| compound | case | method | remark | result |
|---|---|---|---|---|
| unmodified copper (100) | ordered monolayer of the alcohol C8H18O (R-OH → RO* + ½ H2, R = octyl), 1-molecule cell, 3.94 molecules/nm² | optB88-vdW on rev-vdW-DF2 geometries | not checked against measurements | reaction energy per molecule (from the uncoated surface and the gas, negative if favourable) -1.30 eV |
| unmodified titanium (0001) | ordered monolayer of the phosphonic acid C4H11O3P (R-PO(OH)2 → RPO3H* + ½ H2, R = butyl), 2-molecule cell, 3.85 molecules/nm² | r2SCAN+rVV10 on rev-vdW-DF2 geometries | not checked against measurements; r2SCAN+rVV10's magnetism here may be an artefact; without spin, though the layer may be magnetic | reaction energy per molecule (from the uncoated surface and the gas, negative if favourable) -4.41 eV |
| uncovered (110) surface of SnO2 with the rutile structure | ordered monolayer of the alcohol C12H26O (R-OH → RO* + H*, R = dodecyl, H* on a surface anion), 1-molecule cell, 2.33 molecules/nm² | BEEF-vdW on rev-vdW-DF2 geometries | not checked against measurements; sensitive to the slab's thickness | reaction energy per molecule (from the uncoated surface and the gas, negative if favourable) -2.22 eV |
| clean β-Ga2O3 (010) surface | ordered monolayer of the alcohol C18H38O (R-OH → RO* + H*, R = octadecyl, H* on a surface anion), 2-molecule cell, 2.91 molecules/nm² | BEEF-vdW on rev-vdW-DF2 geometries | not checked against measurements; the uncoated surface has a lower, rebuilt form | reaction energy per molecule (from the uncoated surface and the gas, negative if favourable) -2.86 eV |
| unmodified TiN (100) surface | ordered monolayer of the carboxylic acid C7H5F9O2 (R-COOH → RCOO* + ½ H2, R = 1H,1H,2H,2H-perfluorohexyl), 2-molecule cell, 3.74 molecules/nm² | optB88-vdW on rev-vdW-DF2 geometries | not checked against measurements | reaction energy per molecule (from the uncoated surface and the gas, negative if favourable) -3.05 eV |
| α-quartz SiO2(10-10) with 7.6 vicinal silanols per nm² | ordered monolayer of the aminosilane C16H37NSi (O-H* + R-SiMe2(NMe2) → O-SiMe2R* + HNMe2, R = dodecyl), 2-molecule cell, 2.55 molecules/nm² | optB88-vdW on rev-vdW-DF2 geometries | not checked against measurements | reaction energy per molecule (from the uncoated surface and the gas, negative if favourable) -1.94 eV |
| bare NiAl(110) | ordered monolayer of the alkyne C10H18 (R-C≡CH → RCC* + ½ H2, R = octyl), 4.33 molecules per nm², 1 per cell | optB88-vdW on rev-vdW-DF2 geometries | not checked against measurements | reaction energy per molecule (from the uncoated surface and the gas, negative if favourable) -2.01 eV |
| unmodified MgO (100) surface | ordered monolayer of the thiol C8H18S (R-SH → RS* + H*, R = octyl, H* on a surface anion), 2-molecule cell, 4.55 molecules/nm² | optB88-vdW on rev-vdW-DF2 geometries | not checked against measurements; protons moved, so the layer isn't quite the equation's product | reaction energy per molecule (from the uncoated surface and the gas, negative if favourable) -1.50 eV |
| bare Co(0001) | ordered monolayer of the thiol C12H10S (R-SH → RS* + ½ H2, R = biphenyl-4-yl), 3.17 molecules per nm², 1 per cell | rev-vdW-DF2 | not checked against measurements | reaction energy per molecule (from the uncoated surface and the gas, negative if favourable) -2.43 eV; reaction energy per area (from the uncoated surface and the gas, negative if favourable) -7.7 eV/nm²; work function of the uncoated surface 5.23 eV |
| clean wz-ZnO(10-10) surface | ordered monolayer of the carboxylic acid C13H26O2 (R-COOH → RCOO* + H*, R = dodecyl, H* on a surface anion), 2-molecule cell, 3.98 molecules/nm² | rev-vdW-DF2 | not checked against measurements | reaction energy per molecule (from the uncoated surface and the gas, negative if favourable) -2.97 eV; reaction energy per area (from the uncoated surface and the gas, negative if favourable) -11.8 eV/nm² |
| bare tetragonal SrTiO3(001), TiO2-ended | ordered monolayer of C6H6O (R-OH → RO* + H*, R = phenyl, H* on a surface anion), 3-molecule cell, 4.95 molecules/nm² | rev-vdW-DF2 | not checked against measurements | reaction energy per molecule (from the uncoated surface and the gas, negative if favourable) -1.62 eV; reaction energy per area (from the uncoated surface and the gas, negative if favourable) -8.0 eV/nm² |
| unmodified nickel (111) | ordered monolayer of the alcohol C8H18O (R-OH → RO* + ½ H2, R = octyl), 1-molecule cell, 4.81 molecules/nm² | optB88-vdW on rev-vdW-DF2 geometries | not checked against measurements | reaction energy per molecule (from the uncoated surface and the gas, negative if favourable) -1.49 eV |
| unmodified rhodium (111) | ordered monolayer of the thiol C11H24OS (R-SH → RS* + ½ H2, R = 11-hydroxyundecyl), 1-molecule cell, 5.36 molecules/nm² | rev-vdW-DF2 | not checked against measurements | reaction energy per molecule (from the uncoated surface and the gas, negative if favourable) -2.73 eV; reaction energy per area (from the uncoated surface and the gas, negative if favourable) -14.7 eV/nm²; work function of the uncoated surface 5.46 eV |
| unmodified GaN (10-10) surface | ordered monolayer of the sulfonic acid C4H10O3S (R-SO3H → RSO3* + H*, R = butyl, H* on a surface anion), 2-molecule cell, 4.06 molecules/nm² | r2SCAN+rVV10 on rev-vdW-DF2 geometries | not checked against measurements | reaction energy per molecule (from the uncoated surface and the gas, negative if favourable) -4.01 eV |
| unmodified platinum (111) | ordered monolayer of the amine C8H19N (R-NH2 → RNH2*, R = octyl), 1-molecule cell, 5 molecules/nm² | optB88-vdW on rev-vdW-DF2 geometries | not checked against measurements | reaction energy per molecule (from the uncoated surface and the gas, negative if favourable) -1.77 eV |
| unmodified aluminum (111) | ordered monolayer of the carboxylic acid C7HF5O2 (R-COOH → RCOO* + ½ H2, R = pentafluorophenyl), 1-molecule cell, 2.9 molecules/nm² | BEEF-vdW on rev-vdW-DF2 geometries | not checked against measurements; a thicker slab binds a little more weakly | reaction energy per molecule (from the uncoated surface and the gas, negative if favourable) -2.01 eV |